HISS gives Ni3Al2AgCu9 [Cm, no. 8] a D(E) averaged from about 0.4 eV below to about 0.4 eV above EF of 0.287 states/eV per atom.
r2SCAN-L gives a Sb substitutional on Ta in Ba3LaTa2O9 [P-3m1, no. 164] (1 in 6) (remark: doubtful: the average over energy may be far from the value at the Fermi level itself, and can even change the other way) a D(E) averaged from about 0.4 eV below to about 0.4 eV above EF of 0.158 states/eV per atom.